Calculated properties

Al$_4$Se$_3$O$_2$ (C2/m) by r²SCAN -> mean distance between the oxygen site and the 4 closest atoms 1.996 Å
Ca$_2$Cu$_4$SeO$_3$ (Cm) by r²SCAN -> mean distance between the oxygen site and the 4 closest atoms 2.191 Å